Calculated properties

Crystal	Symmetry	System	Method	Remark	Surface energy [J/m2]
Sn3Se4	C2/m	(001) surface, 18.6 Å film	HSE06	doubtful: it includes the strain energy of another functional's geometry	0.4